{"formula": "amorphous Ga-Zn oxide (Ga:Zn = 1:2)", "case": "O atom (bonded to 1 Ga and 2 Zn; 3.73 Å from the defect) at an O vacancy (charge +2; the missing O was bonded to 1 Ga and 2 Zn; nearest metals Zn at 2.0 Å, Ga at 2.0 Å, Zn at 2.2 Å, Ga at 3.2 Å and Zn at 3.2 Å)", "xc": "HSE06 on r²SCAN geometries", "remark": "such values missed their lab check; a learned potential made the glass; includes a lasting rearrangement of the glass", "¹⁷O quadrupole coupling constant (C_Q) [MHz]": 5.60}
{"formula": "near-interface Si dangling bond backed by three O, SiO2 on Si(110)", "case": "4.3 Å into the amorphous SiO2 from interface 2, total charge 0, reaction: Si• + HF → Si-F + H", "xc": "HISS", "remark": "one path at one site in one model; may include a change elsewhere in the stack; not checked against measurements", "ΔE of reaction, isolated reactants to isolated products [eV]": -1.12}
{"formula": "gas-phase dissociative ionization e⁻ + MoCl4(thf)2 → MoCl4(thf)⁺ + THF + 2 e⁻", "case": "thf: tetrahydrofuran", "xc": "r²SCAN-D4//ωB97X-D3(BJ)", "remark": "not checked against measurements", "thermochemical threshold at 0 K [eV]": 8.42}
{"formula": "o-HfO2", "sg": "Pca21", "case": "carbon–fluorine defect pair (C(O)–F(O)), charge 0, spin 1/2, on the O site with 3 Hf at a mean 2.10 Å and the O site with 4 Hf at a mean 2.18 Å, about C1 symmetry, nucleus: F with 3 Hf at 2.19 to 2.29 Å and 1 O at 2.44 Å, part of the defect, 2.79 Å from the atom with the most spin", "xc": "DD-PBE0 on HSE06 geometries", "remark": "this charge is never the stable one; the electron may be partly the host's own", "isotropic part of the fluorine-19 hyperfine coupling [MHz]": -5.78, "axial component b of the fluorine-19 hyperfine interaction (A∥ = a_iso + 2b) [MHz]": 2.99, "atomic spin population (Voronoi partitioning) [electrons]": 0.001}
{"formula": "amorphous InZnO_x (In/Zn = 1/1)", "case": "O atom (bonded to 2 In and 2 Zn at 1.94 to 2.16 Å), defect-free, quenched sample 5", "xc": "LAK on r²SCAN geometries", "remark": "such values missed their lab check; a learned potential made the glass", "¹⁷O quadrupole coupling constant (C_Q) [MHz]": -2.42}
{"formula": "gaseous GaBr3(py)", "case": "name: tribromo(pyridine)gallium", "xc": "binary-encounter-Bethe (BEB) theory on G0W0 levels//ωB97X-D3(BJ)", "remark": "not checked against measurements", "σ_ion (total, electron impact, 70 eV) [Å²]": 28.2, "σ_ion (total, electron impact, 100 eV) [Å²]": 27.0, "σ_ion (total, electron impact, 200 eV) [Å²]": 21.1, "σ_ion (total, electron impact, 500 eV) [Å²]": 12.4, "σ_ion (total, electron impact, 1000 eV) [Å²]": 7.56}
{"formula": "4H-SiC", "case": "chlorine–silicon defect pair (Cl(C)–Si(C)), 4H polytype, charge +1, on the C site with 4 Si at 1.88 to 1.90 Å and the C site with 4 Si at 1.89 Å, atom: C with 4 Si at 1.82 to 1.91 Å, 3.1 Å from the defect", "xc": "r²SCAN ΔSCF", "remark": "such values missed their lab check", "C 1s core-level shift relative to the same site in the perfect crystal [eV]": 0.75, "C 1s XPS chemical shift vs. the mean of all carbon sites in the defect-free crystal [eV]": 0.73, "initial-state contribution to the C 1s core-level shift relative to the same site in the perfect crystal [eV]": 0.80, "final-state contribution to the C 1s core-level shift relative to the same site in the perfect crystal [eV]": -0.05}
{"formula": "aqueous [Ge(C6H5O3)(OH)4]⁻", "case": "octahedral, singlet, ligand bound by 1 carbonyl O and 1 phenolic O; ligand, in any protonation state: maltolate", "xc": "B3LYP-D4/C-PCM with no outer waters", "bond distance between Ge and the ligand's phenolic O [Å]": 1.993, "Ge–O bond length to the ligand's carbonyl group [Å]": 2.136, "shortest Ge–O(hydroxide) distance [Å]": 1.855, "largest Ge–O(hydroxido) bond distance [Å]": 1.886}
{"formula": "the gas-phase ligand exchange GeCl4 + GeH4 → GeHCl3 + GeH3Cl", "xc": "ωB97M-V//ωB97X-D3(BJ)", "remark": "not checked against measurements", "activation enthalpy at 298 K relative to the separated reactants on the singlet surface [kJ/mol]": 184.3}
{"formula": "amorphous InZnO_x (In/Zn = 5/1)", "case": "In atom (neighbours O at 2.04, 2.08, 2.08 and 2.18 Å; H at 2.43 Å; nearest metal In at 2.99 Å; 2.21 Å from the defect) at an O vacancy holding one H (charge 0; as H on metal; the missing O was bonded to 3 In; nearest metals In at 2.1 Å, In at 2.1 Å, In at 2.2 Å, In at 3.1 Å and Zn at 3.5 Å)", "xc": "HSE06 on r²SCAN geometries", "remark": "a learned potential made the glass; the structure isn't a minimum in HSE06; it may ionize in a larger cell; this form is never the stable one in HSE06", "s-projected atomic spin population (PAW sphere) [electrons]": 0.027, "l = 1 projected spin population in the atom's PAW augmentation sphere [electrons]": 0.026, "d component of the site-projected spin magnetisation (PAW sphere) [electrons]": 0.015}
{"formula": "hydroxylated m-ZrO2(001) slab with 7.5 bridge-bonded OH per nm² of surface", "case": "surface O atom (bonded to H and 2 Zr, and to Zr of the adsorbate; level with the adsorbate-free surface's top heavy atom) beside the adsorbed product of the step O-H* + ZrCp(NMe2)3 → O-Zr(C5H5)(NMe2)2* + HNMe2, coverage 0.93 per nm²", "xc": "r²SCAN ΔSCF on r²SCAN+rVV10 geometries", "remark": "its lab check passed, but had no case like this; the product may have lower forms", "binding energy Eb of the oxygen 1s level with respect to the vacuum level of the surface without adsorbates (calibrated to one measured line) [eV]": 536.97, "O 1s core-level shift with respect to the substrate line [eV]": 1.95, "initial-state component of the O 1s binding energy shift with respect to the substrate line [eV]": 0.96, "O 1s core-level shift from the substrate line (final-state part only) [eV]": 0.99}
{"formula": "amorphous InGaO_x (In/Ga = 1/5)", "case": "Ga atom (bonded to 4 O at 1.83 to 1.85 Å), defect-free, quenched sample 6", "xc": "LAK on r²SCAN geometries", "remark": "such values missed their lab check; a learned potential made the glass", "⁷¹Ga quadrupolar coupling constant C_Q [MHz]": 5.3}